Simulation summary

| compound | symmetry | case | functional | remark | result |
|---|---|---|---|---|---|
| Be-for-Sn substitution in a freestanding 1T-phase SnS2 monolayer | - | - | rev-vdW-DF2 | a lower bound, as the guest's own compounds aren't counted; not checked against measurements | formation energy when neutral (Sn-rich, with Be from hcp Be) 0.71 eV; formation energy when neutral (S-rich, with Be from hcp Be) -0.40 eV |
| gas-phase reaction CoCp2 + Si(OH)(NH2)3 → Co(OSi(NH2)3)Cp + CpH | - | second reactant: a molecular model of a silanol on nitride; surface modeled: silicon nitride | ωB97X-D3(BJ) | the new group bends back onto the metal, which a surface may not allow; a ground state's spin is unsure | reaction entropy at 298 K and 1 bar 15.1 J/(mol K); zero-point contribution to the reaction enthalpy 2.1 kJ/mol |
| amorphous gallium-zinc oxide (5:1 Ga:Zn) | - | O atom (bonded to 2 Ga and 1 Zn; 2.78 Å from the defect) at interstitial H (charge -1; as H on metal; nearest metals Ga at 1.5 Å, Ga at 2.0 Å, Ga at 3.2 Å, Zn at 3.3 Å and Ga at 3.6 Å) | HSE06 on r²SCAN geometries | such values missed their lab check; a learned potential made the glass; usually not the lowest form at this charge; includes a lasting rearrangement of the glass | quadrupole coupling C_Q of ¹⁷O 5.06 MHz |
| a-SiO2 (4.1 OH/nm²) | - | surface Si atom (bonded to 3 O, and to C of the adsorbate; 3.5 Å below the adsorbate-free surface's top heavy atom) beside reacted AlMe2(OiPr) (split into C4H10AlO (on O) and CH3 (on Si)), coverage 0.69 per nm² | r²SCAN ΔSCF on r²SCAN+rVV10 geometries | its lab check passed, but had no case like this; one small patch, and a learned potential made the glass; the surface is metastable, as it has a lower form; other products may be lower | core-level Si 2p3/2 binding energy (from the vacuum level of the adsorbate-free surface, calibrated to one measured line) 108.19 eV; core-level Si 2p3/2 binding-energy shift (relative to the substrate's own line) -0.67 eV; initial-state part of the Si 2p3/2 shift (relative to the substrate's own line) -0.47 eV; final-state (screening) part of the Si 2p3/2 shift (relative to the substrate's own line) -0.20 eV |
| 4H-SiC | - | O_C-V_Si complex, 4H polytype, charge 0, spin 1, on the hexagonal site of C and the quasi-cubic site of Si, about Cs symmetry, nucleus: Si with 4 C at 1.84 to 1.90 Å, 1.84 Å from the atom with the most spin, mean of 2 alike | PBEsol on HSE06 geometries | - | net spin on the atom (in its Voronoi cell) 0.020 electrons |
| lone Ir ad-atom on W(211) | - | - | GGA-PBEsol | - | distance to the nearest W atom (at its lowest site) 2.45 Å; height above the clean surface's outermost atom (at its lowest site) 1.10 Å; Bader charge (at its lowest site) -0.92 e; magnitude of its Hirshfeld spin moment (at its lowest site) 0.00 μB |
| the gas-phase dissociative ionization e⁻ + SeOBr2 → SeBr2⁺ + O + 2 e⁻ | - | - | r²SCAN-D4//ωB97X-D3(BJ) | not checked against measurements | thermochemical threshold energy at 0 K 12.59 eV |
| La-doped, O-deficient anatase TiO2 (2 La_Ti + 1 V_O in 24 f.u.) | - | lowest arrangement found, stress-free, space group Pmm2, the ideal anatase cell's axes a ≤ b | r²SCAN+rVV10 | not checked against measurements; the anatase cell is partly reconstructed; its symmetry isn't settled | lattice constant a 3.749 Å; lattice constant b 3.802 Å; lattice constant c 9.785 Å; volume per formula unit 34.87 Å³ |
| a-HfO2 and a-SiO2 between two TiN(001) electrodes (+1.7 O/nm²) | - | Al on Ti's site (in the electrode's outer plane against the amorphous HfO2; nearest its centre are Al at 0.0 Å, O at 1.9 Å and N at 2.0 Å) in a stack | PBEsol on r²SCAN geometries | atoms' shifts narrowly missed their lab check; one small model of the interface | initial-state Ti 2p binding-energy shift caused by the defect (mean over 2 atoms 3.0 Å from the defect's centre, the higher in value of 2 sorts there) 0.10 eV; initial-state Hf 4f binding-energy shift caused by the defect (one atom 3.0 Å from the defect's centre) 0.06 eV; initial-state Ti 2p binding-energy shift caused by the defect (one atom 3.1 Å from the defect's centre) -0.02 eV; initial-state Hf 4f binding-energy shift caused by the defect (one atom 3.1 Å from the defect's centre) 0.01 eV |
| beta-Ga2O3 | C2/m, No. 12 | As_O, on the O site with 3 Ga neighbours at a mean 1.91 Å, net spin 1 μB at charge +2 and 0 μB at charge +1, in a metastable form at charge +1 | HISS + one-dimensional multiphonon theory with HSE06 coupling | one charge is never the lowest (negative U); other routes probably dominate; depends on where the coupling is taken; such values missed their lab check badly, and real capture can be far faster | direct multiphonon capture cross-section at 300 K (electron capture at charge +2) 4.9e-19 cm² |
| gas-phase dissociative electron attachment e⁻ + Mo(dmae)2 → Mo(dmae) + dmae⁻ | - | dmae: 2-dimethylaminoethoxo | ωB97M-V//ωB97X-D3(BJ) | not checked against measurements; a ground state's spin is unsure | thermochemical threshold energy at 0 K 3.42 eV |
| a-ZrO2 | - | one Ne atom, at one cell's lowest site, centred 2.32 Å from the nearest atom of the undisturbed glass, closest contact Ne to O 2.48 Å | r²SCAN+rVV10 | not checked against measurements; a learned potential made the glass | solution energy (from the free gas, negative if bound) 0.23 eV; zero-point correction to the solution energy 0.03 eV |
| bare Si(100), with buckled dimers (p(2×2)) | - | surface Si atom (bonded to 3 Si, and to O of the adsorbate; 0.3 Å below the adsorbate-free surface's top heavy atom) beside reacted HCOOH (split into CHO2 (on Si) and H (on Si)), coverage 0.85 per nm² | r²SCAN on r²SCAN+rVV10 geometries | other products may be lower | Bader charge of Si (ground state) 0.74 e; Bader charge of Si (with the core hole, counting its charge) -0.34 e |
| free-standing Hf0.5Zr0.5O2 slab (parent phase: polar orthorhombic Pca21, orientation: (101), cation layers: 8) | - | polar axis c, Hf and Zr in alternate planes, with 4 H2O taken up on each face per 37 Å² cell | LDA on r²SCAN+rVV10 geometries | not checked against measurements; includes the effect of the field from its faces' net charge; it may have no barrier to the lower form; only metastable | excess energy per surface area (mean of both faces, relative to the crystal and free H2O at 0 K) -0.832 J/m²; energy relative to the bulk monoclinic (P21/c) phase and free H2O at 0 K -195.6 meV per cation |
| a-Al2O3 (7.2 OH/nm²) | - | WF6 adsorbed on a full inhibitor layer of bis(dimethylamino)dimethylsilane (bound by SiMe2(NMe2)2 + H* → SiC4H12N* + C2H7N; 1.8 per nm²), 1.11 nm² cell, gas at 10 Pa | transition-state theory on r²SCAN+rVV10 | not checked against measurements; one patch of a glass that a learned potential made; the slab has a lower form; with estimated vibrations | log10 of the equilibrium fractional coverage by the intact molecule, ignoring reactions (400 °C) -9.6 |
| β-Si3N4 | - | Bi_Si, charge -1 | r²SCAN | such values missed their lab check | initial-state N 1s binding-energy shift from the perfect crystal (one atom 1.8 Å from the defect's centre, the lower in value of 2 sorts there) -1.07 eV; initial-state N 1s binding-energy shift from the perfect crystal (mean over 2 atoms 1.8 Å from the defect's centre, the higher in value of 2 sorts there) -0.94 eV; initial-state N 1s binding-energy shift from the perfect crystal (one atom 2.7 Å from the defect's centre) -2.92 eV; initial-state N 1s binding-energy shift from the perfect crystal (one atom 2.9 Å from the defect's centre) 0.04 eV; initial-state N 1s binding-energy shift from the perfect crystal (mean over 2 atoms 3.5 Å from the defect's centre) -0.14 eV; initial-state N 1s binding-energy shift from the perfect crystal (one atom 3.8 Å from the defect's centre) -0.76 eV |